W2GeSi3 (space group Amm2), (010) surface, 9.1 Å film | DFT-PBEsol | average nearest-neighbour interatomic distance 2.533 Å | film thickness measured between the outermost atomic centers 7.357 Å | shortest interatomic distance d_min 2.492 Å
Ti2HfCN2(110) (space group #139), 4.4 Å thick layer | DFT-PBE | average nearest-neighbour interatomic distance 2.102 Å | film thickness measured between the outermost atomic centers 2.297 Å | shortest interatomic distance d_min 2.049 Å
CaCd2As2(11-20) (space group #164), 8.9 Å thick layer | DFT-PBE | average nearest-neighbour interatomic distance 2.770 Å | film thickness measured between the outermost atomic centers 7.009 Å | shortest interatomic distance d_min 2.710 Å
SrSc2HfGe2 (space group I4mm), (100) surface, 8.5 Å film | DFT-PBE | average nearest-neighbour interatomic distance 2.821 Å | film thickness measured between the outermost atomic centers 7.620 Å | shortest interatomic distance d_min 2.704 Å